Computed values

r²SCAN+U run on FeZr(PO₄)₃ (Pna2₁) finished: formation energy per atom = -2.38 eV/atom